Al2GeO4 (Ama2, no. 40) by r²SCAN → upper bound on the polarization switching barrier 177 meV per atom, upper limit on the depth of the polar energy well 169 meV per atom, upper bound on the ideal switching field 72.1 MV/cm, E_nonpolar − E_polar 177 meV per atom
Bi3InS6 (Cmc21, no. 36) by r2SCAN+rVV10 → upper bound on the polarization switching barrier 171 meV per atom, upper limit on the depth of the polar energy well 67.2 meV per atom, upper bound on the ideal switching field 396 MV/cm, E_nonpolar − E_polar 152 meV per atom
SrCaHf2O6 (Imm2, no. 44) by r²SCAN → upper bound on the polarization switching barrier 88.5 meV per atom, upper limit on the depth of the polar energy well 88.5 meV per atom, upper bound on the ideal switching field 327 MV/cm, E_nonpolar − E_polar 88.5 meV per atom
RbBe2B2O4(BO3) (Pmn21, no. 31) by r²SCAN → upper bound on the polarization switching barrier 238 meV per atom, upper limit on the depth of the polar energy well 211 meV per atom, upper bound on the ideal switching field 312 MV/cm, E_nonpolar − E_polar 238 meV per atom
SrAlSiN3 (P21) by r²SCAN → upper bound on the polarization switching barrier 260 meV per atom, upper limit on the depth of the polar energy well 260 meV per atom, upper bound on the ideal switching field 142 MV/cm, E_nonpolar − E_polar 260 meV per atom
Sr4OCl6 (P63mc) by r2SCAN+rVV10 → upper bound on the polarization switching barrier 119 meV per atom, upper limit on the depth of the polar energy well 119 meV per atom, upper bound on the ideal switching field 252 MV/cm, E_nonpolar − E_polar 119 meV per atom
Cr4OF11 (P2, no. 3) by r2SCAN+U → upper bound on the polarization switching barrier 57.7 meV per atom
Mg2PN3 (Cmc21) by r²SCAN → upper bound on the polarization switching barrier 204 meV per atom, upper limit on the depth of the polar energy well 204 meV per atom, upper bound on the ideal switching field 55.8 MV/cm, E_nonpolar − E_polar 204 meV per atom
KLiSi2O5 (P21, no. 4) by r²SCAN → upper bound on the polarization switching barrier 168 meV per atom, upper limit on the depth of the polar energy well 159 meV per atom, upper bound on the ideal switching field 82.4 MV/cm, E_nonpolar − E_polar 161 meV per atom